Calculated properties

## monoclinic (P21/c) Hf0.25Zr0.75O2 with Ce on 6.25% of the cation sites, stress-free, one quasi-random Zr23Hf7Ce2O64 cell
HSE results
remark: not checked against measurements
calculated band gap (counting any defect levels): 4.2 eV

## P21/c HfO₂ co-doped with 12.5% Gd and 6.25% Ce on the cation sublattice, charge-compensated by vacancies on 3.12% of O sites, fully relaxed Hf₂₆Gd₄Ce₂O₆₂ supercell, one special quasi-random structure
HSE06 on r²SCAN+rVV10 geometries results
remark: not checked against measurements; 4f levels left out
calculated band gap (counting any defect levels): 3.7 eV

## Zn-Si co-doped wurtzite Al₀.₆₇Sc₀.₃₃N with 4.17% Zn and 4.17% Si on the cation sites, fully relaxed Al₂₈Sc₁₆Si₂Zn₂N₄₈ supercell, one special quasi-random structure
HSE results
remark: this method missed its lab check
calculated band gap (counting any defect levels): 4.2 eV

## wurtzite-structure Al₀.₈₃Sc₀.₁₇N with 33.3% of its cation sites occupied by Ga, fully relaxed Al₂₄Ga₁₆Sc₈N₄₈ supercell, one special quasi-random structure
HSE results
remark: this method missed its lab check
calculated band gap (counting any defect levels): 4.5 eV

## the 180° domain wall on (100) in tetragonal BaTiO3, at -3% biaxial strain across the polar axis
r²SCAN+rVV10 results
remark: not checked against measurements
calculated band gap (of a single domain, on the supercell's k-mesh): 2.3 eV
calculated band gap (with the walls, on the supercell's k-mesh): 2.3 eV
upward shift of the valence band top from its single-domain position: 0.00 eV
conduction band edge energy referenced to the single-domain conduction band edge: -0.01 eV

## Ca/Nb co-doped tetragonal HfO₂ (P42/nmc) with 3.12% Ca and 6.25% Nb on the cation sites, fully relaxed Hf₂₉Nb₂CaO₆₄ supercell, one special quasi-random structure
HSE results
remark: not checked against measurements; the tetragonal cell is distorted, and is tetragonal only on average
calculated band gap (counting any defect levels): 5.0 eV

## stack of α-In2Se3-type In2S3 (fourfold side up), α-In2Se3-type In2S3 (fourfold side down) and α-In2Se3-type In2S3 (fourfold side up) (bottom to top) in AcBbA BcCaB CbAaC stacking, site order: bottom to top, uppercase = anion
HSE06 on r²SCAN+rVV10 geometries results
remark: not checked against measurements
calculated band gap: 1.8 eV

## Si-doped polar orthorhombic HfO₂ (Pca2₁) with Si on 6.25% of cation sites, no applied stress, one quasirandom Hf₃₀Si₂O₆₄ supercell, single-domain homogeneous reversal, Pbcm-mediated, O crossing from one side of the cation planes to the other
HSE06 on r²SCAN+rVV10 geometries results
calculated band gap (at the transition state): 5.7 eV

## SrTiO₃-based perovskite alloy with 1 Ta on the Ti sublattice and 1 N on the O sublattice per 8 formula units, lowest-energy configuration found, zero stress, space group P1
DD-PBE0 on r²SCAN+rVV10 geometries results
remark: not checked against measurements
calculated band gap: 3.0 eV

## P21/c Hf₀.₅Zr₀.₅O₂ co-doped with 6.25% Gd and 3.12% Si on the cation sublattice, charge-compensated by vacancies on 1.56% of O sites, fully relaxed Zr₁₅Hf₁₄Gd₂SiO₆₃ supercell, one special quasi-random structure
r²SCAN+rVV10 results
remark: not checked against measurements; 4f levels left out
calculated band gap (counting any defect levels): 4.3 eV

## AbbA BaC-stacked antiparallel heterobilayer of HfSe₂ on GaSe, site letters run upward, cations lowercase and anions uppercase, layers constrained to equal in-plane lattice constants
r²SCAN+rVV10 results
remark: not checked against measurements
calculated band gap: 0.9 eV

## TiO₂:Zn,F (α-PbO₂ structure, 1 Zn_Ti and 2 F_O per cell of 8 f.u.), lowest-energy configuration found, zero stress, space group P1
HSE06 on r²SCAN+rVV10 geometries results
remark: not checked against measurements; the α-PbO2-type cell's phonons weren't tested
calculated band gap: 4.3 eV

## KNbO₃ (perovskite), monoclinic Cm-phase film, (001) orientation, biaxial strain of -1%
G0W0@PBEsol on r²SCAN+rVV10 geometries results
remark: not checked against measurements; functionals give different space groups
calculated band gap: 3.5 eV

## polar orthorhombic (Pca21) ZrO2 with Ge on 9.38% of the cation sites, stress-free, one quasi-random Zr29Ge3O64 cell
GGA-PBEsol results
remark: not checked against measurements; the polar phase is strongly distorted
calculated band gap (counting any defect levels): 3.8 eV

## anatase polymorph of TiO₂ with substitution of 1 Ti by Bi and 1 O by F in every 8 formula units, most stable of the configurations tested, unstressed, monoclinic Cm
DD-PBE0 on r²SCAN+rVV10 geometries results
remark: not checked against measurements; functionals give different space groups
calculated band gap: 2.9 eV

## t-ZrO₂:Dy (P42/nmc) with 18.8% Dy on the cation sublattice and 4.69% charge-compensating V_O on the O sublattice, fully relaxed Zr₂₆Dy₆O₆₁ supercell, one special quasi-random structure
HSE06 on r²SCAN+rVV10 geometries results
remark: not checked against measurements; nearer to cubic than to tetragonal; 4f levels left out
calculated band gap (counting any defect levels): 5.4 eV